Simulation summary

TaPtTe5 in Cmcm, r2SCAN-relaxed structure, a < b < c by HSE06 + Boltzmann transport with a constant mean free path (remark: the same calculation in r2SCAN missed its lab check; without dispersion, so weakly bound layers or chains may lie too far apart; so anisotropic that a polycrystal's value can lie far from the mean; numerically unsure, as it hardly conducts in one direction) => ordinary low-field Hall coefficient R_H for B ∥ a at 295 K (negative for electrons) 59.3 ×10⁻¹⁰ m³/C, weak-field ordinary Hall coefficient at 295 K with the magnetic field along the b axis 7.29 ×10⁻¹⁰ m³/C, R_H (ordinary, B → 0, B ∥ c, T = 295 K, negative if electron-like) 9.77 ×10⁻¹⁰ m³/C, orientationally averaged weak-field ordinary Hall coefficient at 295 K 25.4 ×10⁻¹⁰ m³/C